Computed values

- Y₂CoNi (space group P4/mmm, #123): DFT-r2SCAN polycrystalline P-wave velocity 4.784 km s⁻¹, aggregate shear-wave velocity V_S 2.724 km s⁻¹, Debye temperature from elastic constants 336.0 K
- Ru₂In₃Pb (space group Pmna, #53): DFT-PBEsol polycrystalline P-wave velocity 4.263 km s⁻¹, aggregate shear-wave velocity V_S 2.339 km s⁻¹, Debye temperature from elastic constants 279.9 K
- Zn₃CdIr₄Rh₄Al₄ (space group P4̄3m, #215): SevenNet-0 (machine-learned potential) polycrystalline P-wave velocity 4.745 km s⁻¹, aggregate shear-wave velocity V_S 1.953 km s⁻¹, Debye temperature from elastic constants 271.9 K
- Ir₇Ga (space group Fm3̄m, #225): GFN1-xTB (tight binding) polycrystalline P-wave velocity 4.208 km s⁻¹, aggregate shear-wave velocity V_S 2.478 km s⁻¹, Debye temperature from elastic constants 335.2 K
- Sr₂HfPtO₆ (space group Fm3̄m, #225): MACE-MPA-0 (machine-learned potential) polycrystalline P-wave velocity 5.798 km s⁻¹, aggregate shear-wave velocity V_S 3.151 km s⁻¹, Debye temperature from elastic constants 440.3 K
- SrNbSe₃ (space group Pm3̄m, #221): MACE-MPA-0 (machine-learned potential) polycrystalline P-wave velocity 4.299 km s⁻¹, aggregate shear-wave velocity V_S 1.989 km s⁻¹, Debye temperature from elastic constants 224.5 K
- PuNi₃ (space group Pm3̄m, #221): SevenNet-l3i5 (machine-learned potential) polycrystalline P-wave velocity 4.221 km s⁻¹, aggregate shear-wave velocity V_S 1.974 km s⁻¹, Debye temperature from elastic constants 271.1 K
- GaAlBAs₃ (space group Cm, #8): DFT-HSE06 polycrystalline P-wave velocity 6.013 km s⁻¹, aggregate shear-wave velocity V_S 3.590 km s⁻¹, Debye temperature from elastic constants 439.5 K
- Bi2Si2O7 (space group Fd-3m): MACE-MPA-0 (machine-learned potential) polycrystalline P-wave velocity 6.477 km s⁻¹, aggregate shear-wave velocity V_S 3.301 km s⁻¹, Debye temperature from elastic constants 492.6 K
- SrPtGa (space group P213): PET-OMat-S (machine-learned potential) polycrystalline P-wave velocity 3.123 km s⁻¹, aggregate shear-wave velocity V_S 1.322 km s⁻¹, Debye temperature from elastic constants 150.8 K
- Mn₂Co₃Au₃ (space group Pmmm, #47): DFT-PBEsol polycrystalline P-wave velocity 4.525 km s⁻¹, aggregate shear-wave velocity V_S 2.366 km s⁻¹, Debye temperature from elastic constants 331.1 K
- BeZrIrAl (space group F4̄3m, #216): MACE-MPA-0 (machine-learned potential) polycrystalline P-wave velocity 5.296 km s⁻¹, aggregate shear-wave velocity V_S 2.407 km s⁻¹, Debye temperature from elastic constants 328.0 K
- Al₆P₄SbAs (space group C222, #21): DFT-PBEsol polycrystalline P-wave velocity 6.605 km s⁻¹, aggregate shear-wave velocity V_S 3.676 km s⁻¹, Debye temperature from elastic constants 434.2 K
- V₃W₅ (space group Im3̄m, #229): MACE-MPA-0 (machine-learned potential) polycrystalline P-wave velocity 5.493 km s⁻¹, aggregate shear-wave velocity V_S 2.572 km s⁻¹, Debye temperature from elastic constants 348.4 K
- CoAg₂Cu₂ (space group I4/mmm, #139): DFT-r2SCAN polycrystalline P-wave velocity 4.366 km s⁻¹, aggregate shear-wave velocity V_S 2.051 km s⁻¹, Debye temperature from elastic constants 286.4 K
- BaTiO₃ (space group Pm3̄m, #221), P = 12 GPa: PET-OMat-S (machine-learned potential) polycrystalline P-wave velocity 7.744 km s⁻¹, aggregate shear-wave velocity V_S 4.460 km s⁻¹, Debye temperature from elastic constants 638.8 K; vs lab value: BaTiO3 (P4mm) at ambient pressure: longitudinal speed of sound = 5.47 km/s (thickness mode of piezoelectric plate), transverse speed of sound = 3.03 km/s (293 K, sample density 5.5 g/cm3)
- TaMoW2 (space group Fm-3m): PET-MAD-S 1.6 (machine-learned potential) polycrystalline P-wave velocity 4.489 km s⁻¹, aggregate shear-wave velocity V_S 2.403 km s⁻¹, Debye temperature from elastic constants 315.2 K
- L12 Cu₃Ag: SevenNet-0 (machine-learned potential) polycrystalline P-wave velocity 4.239 km s⁻¹, aggregate shear-wave velocity V_S 1.991 km s⁻¹, Debye temperature from elastic constants 281.0 K
- WMo (space group Fd3̄m, #227): PET-OMat-S (machine-learned potential) polycrystalline P-wave velocity 5.518 km s⁻¹, aggregate shear-wave velocity V_S 2.974 km s⁻¹, Debye temperature from elastic constants 392.4 K
- EuCa2Sn4 (space group Immm): DFT-r2SCAN polycrystalline P-wave velocity 3.338 km s⁻¹, aggregate shear-wave velocity V_S 1.739 km s⁻¹, Debye temperature from elastic constants 184.7 K
- GdC₂ (space group C2/c, #15): DFT-r2SCAN polycrystalline P-wave velocity 4.804 km s⁻¹, aggregate shear-wave velocity V_S 2.566 km s⁻¹, Debye temperature from elastic constants 348.9 K
- half-Heusler LiInSi: DFT-PBEsol polycrystalline P-wave velocity 5.191 km s⁻¹, aggregate shear-wave velocity V_S 3.204 km s⁻¹, Debye temperature from elastic constants 388.8 K
- Co (space group R3̄m, #166): DFT-r2SCAN polycrystalline P-wave velocity 6.090 km s⁻¹, aggregate shear-wave velocity V_S 3.145 km s⁻¹, Debye temperature from elastic constants 476.0 K; vs lab value: Co (P63/mmc): longitudinal speed of sound = 5.732 km/s, transverse speed of sound = 3000 m/s; Co (hexagonal, P63/mmc): Debye temperature = 386 K
- Mg₆GeO₈ (space group Fm3̄m, #225): MACE-MPA-0 (machine-learned potential) polycrystalline P-wave velocity 8.284 km s⁻¹, aggregate shear-wave velocity V_S 5.020 km s⁻¹, Debye temperature from elastic constants 761.7 K